Computed values

| Crystal | System | Functional | Remark | Result |
|---|---|---|---|---|
| amorphous InGaZnO4 of low density (4.75 g/cm³) | O atom (bonded to 2 In and 1 Zn at 1.97 to 2.20 Å), defect-free, quenched sample 1 | r2SCAN with semicore states | such values missed their lab check; a learned potential made the glass | ¹⁷O NMR quadrupolar coupling parameter C_Q 5.93 MHz |
| amorphous oxide with a metal composition of In:Ga:Zn = 5:1:3 | O atom (bonded to 2 In, 1 Ga and 1 Zn; 3.12 Å from the defect) at an O vacancy holding two H (charge 0; as two H on metals; the missing O was bonded to 3 In and 1 Zn; nearest metals In at 1.9 Å, In at 2.5 Å, In at 2.5 Å, Zn at 2.6 Å and In at 3.6 Å) | r2SCAN meta-GGA | such values missed their lab check; a learned potential made the glass; the sign means little, as η is near 1 | ¹⁷O NMR quadrupolar coupling parameter C_Q 1.32 MHz; ηQ 0.94 |
| amorphous In-Zn oxide (In:Zn = 1:2) | O atom (bonded to 1 In and 3 Zn at 1.91 to 2.12 Å), defect-free, quenched sample 1 | LAK on r2SCAN geometries | such values missed their lab check; a learned potential made the glass | ¹⁷O NMR quadrupolar coupling parameter C_Q 2.73 MHz |
| amorphous oxide with a metal composition of In:Ga:Zn = 10:1:1 | O atom (bonded to 3 In at 2.04 to 2.16 Å), quenched structure 3, no defects | r2SCAN with semicore states | such values missed their lab check; a learned potential made the glass | ¹⁷O NMR quadrupolar coupling parameter C_Q 4.51 MHz |
| amorphous oxide with a metal composition of In:Ga:Zn = 2:1:3 | O atom (bonded to 1 Ga and 2 Zn at 1.83 to 1.95 Å), quenched structure 1, no defects | r2SCAN with semicore states | such values missed their lab check; a learned potential made the glass | ¹⁷O NMR quadrupolar coupling parameter C_Q 3.70 MHz |
| amorphous oxide with a metal composition of In:Ga:Zn = 1:1:4 | O atom (bonded to 1 Ga and 3 Zn at 1.91 to 2.13 Å), quenched structure 4, no defects | HSE06 on r2SCAN geometries | such values missed their lab check; a learned potential made the glass | ¹⁷O NMR quadrupolar coupling parameter C_Q 3.13 MHz |
| In-Zn-O in the amorphous phase (In:Zn at. ratio 1:1) | O atom (bonded to 1 In and 3 Zn; 3.92 Å from the defect) at an O vacancy holding one H (charge -1; as H on metal; the missing O was bonded to 3 In and 1 Zn; nearest metals In at 1.7 Å, In at 2.3 Å, In at 2.5 Å, In at 2.5 Å and Zn at 3.5 Å) | r2SCAN meta-GGA | such values missed their lab check; a learned potential made the glass; it may ionize in a larger cell; metals trap two of the electrons, and in HSE06 such forms are almost never as stable as charge +1; the sign means little, as η is near 1 | ¹⁷O NMR quadrupolar coupling parameter C_Q -2.48 MHz; ηQ 0.93 |
| amorphous In-Ga oxide (In:Ga = 1:1) | O atom (bonded to 2 In and 1 Ga; to 2 In and 2 Ga without the defect; 3.36 Å from the defect) at interstitial H (charge -1; as a hydroxyl; nearest metals Ga at 2.4 Å, Ga at 2.5 Å, Ga at 2.5 Å, Ga at 2.8 Å and In at 2.9 Å) | HSE06 on r2SCAN geometries | such values missed their lab check; a learned potential made the glass; it may ionize in a larger cell; metals trap two of the electrons, and in HSE06 such forms are almost never as stable as charge +1; includes a lasting rearrangement of the glass | ¹⁷O NMR quadrupolar coupling parameter C_Q 4.00 MHz |
| amorphous oxide with a metal composition of In:Ga:Zn = 1:2:1 | O atom (bonded to 1 In and 2 Ga at 1.80 to 2.10 Å), quenched structure 1, no defects | HSE06 on r2SCAN geometries | such values missed their lab check; a learned potential made the glass | ¹⁷O NMR quadrupolar coupling parameter C_Q 3.97 MHz |
| amorphous oxide with a metal composition of In:Ga:Zn = 4:2:3 | O atom (bonded to 1 In and 2 Ga at 1.85 to 2.05 Å), quenched structure 1, no defects | r2SCAN with semicore states | such values missed their lab check; a learned potential made the glass | ¹⁷O NMR quadrupolar coupling parameter C_Q 5.79 MHz |
| Ga-Zn-O in the amorphous phase (Ga:Zn at. ratio 1:2) | O atom (bonded to 2 Ga and 1 Zn at 1.82 to 1.94 Å), quenched structure 1, no defects | r2SCAN meta-GGA | such values missed their lab check; a learned potential made the glass; the sign means little, as η is near 1 | ¹⁷O NMR quadrupolar coupling parameter C_Q 4.68 MHz; ηQ 0.92 |
| amorphous oxide with a metal composition of In:Ga:Zn = 2:2:1 | O atom (of a hydroxyl; neighbours Ga at 1.88 Å (which has 4 O), In at 2.13 Å (5 O); H at 0.972 Å; 0.97 Å from the defect) at interstitial H (charge -1; as a hydroxyl; nearest metals Ga at 2.3 Å, In at 2.7 Å, Ga at 2.9 Å, In at 2.9 Å and Ga at 2.9 Å) | HSE06 on r2SCAN geometries | such values missed their lab check; a learned potential made the glass; metals trap two of the electrons, and in HSE06 such forms are almost never as stable as charge +1; the sign means little, as η is near 1 | ¹⁷O NMR quadrupolar coupling parameter C_Q 6.86 MHz; ηQ 0.77 |
| amorphous oxide with a metal composition of In:Ga:Zn = 1:3:2 | O atom (bonded to 2 Ga and 1 Zn; 3.98 Å from the defect) at an O vacancy holding two H (charge +2; as one H on metal and a hydroxyl; the missing O was bonded to 2 In, 1 Ga and 1 Zn; nearest metals Ga at 1.7 Å, In at 2.2 Å, Zn at 2.6 Å, In at 2.7 Å and Ga at 3.7 Å) | r2SCAN meta-GGA | such values missed their lab check; a learned potential made the glass | ¹⁷O NMR quadrupolar coupling parameter C_Q 4.51 MHz; ηQ 0.44 |
| amorphous In-Ga-Zn oxide (In:Ga:Zn = 2:1:1) | O atom (bonded to 4 In at 2.08 to 2.26 Å), defect-free, quenched sample 3 | HSE06 on r2SCAN geometries | such values missed their lab check; a learned potential made the glass; the sign means little, as η is near 1 | ¹⁷O NMR quadrupolar coupling parameter C_Q 2.42 MHz |
| In-Zn-O in the amorphous phase (In:Zn at. ratio 1:3) | O atom (bonded to 4 Zn; 3.58 Å from the defect) at interstitial H (charge +1; as a hydroxyl; nearest metals Zn at 2.5 Å, Zn at 2.5 Å, Zn at 2.5 Å, Zn at 2.6 Å and Zn at 2.7 Å) | HSE06 on r2SCAN geometries | such values missed their lab check; a learned potential made the glass | ¹⁷O NMR quadrupolar coupling parameter C_Q 2.74 MHz |
| amorphous In-Ga-Zn oxide (In:Ga:Zn = 4:1:1) | O atom (bonded to 2 In and 1 Ga; 2.77 Å from the defect) at an O vacancy holding two H (charge 0; as two H on metals; the missing O was bonded to 4 In; nearest metals In at 2.2 Å, In at 2.2 Å, In at 2.2 Å, In at 2.3 Å and In at 3.7 Å) | HSE06 on r2SCAN geometries | such values missed their lab check; a learned potential made the glass; includes a lasting rearrangement of the glass | ¹⁷O NMR quadrupolar coupling parameter C_Q 6.42 MHz |
| In-Ga-O in the amorphous phase (In:Ga at. ratio 3:1) | O atom (bonded to 2 In and 1 Ga at 1.82 to 2.22 Å), quenched structure 4, no defects | r2SCAN with semicore states | such values missed their lab check; a learned potential made the glass | ¹⁷O NMR quadrupolar coupling parameter C_Q 3.71 MHz |
| amorphous Ga2O3 (a-Ga2O3) | O atom (bonded to 3 Ga at 1.85 to 1.88 Å), quenched structure 3, no defects | HSE06 on r2SCAN geometries | such values missed their lab check; a learned potential made the glass | ¹⁷O NMR quadrupolar coupling parameter C_Q 6.04 MHz |
| In-Ga-O in the amorphous phase (In:Ga at. ratio 1:5) | O atom (bonded to 1 In and 2 Ga; 3.33 Å from the defect) at an O vacancy (charge 0; the missing O was bonded to 1 In and 2 Ga; nearest metals In at 1.5 Å, Ga at 1.8 Å, Ga at 2.5 Å, Ga at 3.4 Å and Ga at 3.7 Å) | HSE06 on r2SCAN geometries | such values missed their lab check; a learned potential made the glass | ¹⁷O NMR quadrupolar coupling parameter C_Q 5.51 MHz |